DFT results

| Compound | Space group | Case | Method | Remark | Result |
|---|---|---|---|---|---|
| rock salt BaTe | - | neutral vacant tellurium site (Va$_{\mathrm{Te}}$), 32-atom cell | DFT (LDA) | - | mean outward shift of the defect site's first shell of neighbours 0.049 Å; largest shift of a host atom 0.049 Å |
| β-Ga$_2$O$_3$ | - | (100)-oriented surface, 6.0 Å film | DFT (LDA) | - | ionization energy 7.4 eV |
| TiS | P-6m2 | - | DFT (PBEsol) | - | mean Fermi velocity 2.508 10⁵ m/s |
| clinopyroxene MgGeO$_3$ | C2/c, #15 | (001)-oriented surface, 10.2 Å film | PW91 | - | electron affinity 3.6 eV |
| Zn2TeSe | P-4m2 | - | Stillinger-Weber (force field) | - | volume 26 Å³/atom |
| Sb$_2$Se$_2$S | - | nanosheet | DFT (r2SCAN) | doubtful: it includes the strain energy of another functional's geometry | energy of mixing from Sb2S3 and Sb2Se3 as such sheets -0.179 meV/atom |
| YInO3 | R32 | N substituting for O (site 1 of 2), 1 in 18 | DFT (r2SCAN) | - | net spin moment of the cell 1 μB; largest spin moment on one atom 0.699 μB |
| monoclinic Zn$_3$Al$_2$SnO$_8$ | Cm, #8 | - | DFT (r2SCAN) | - | lattice constant a 17.16 Å; lattice constant b 3.187 Å; lattice constant c 5.502 Å |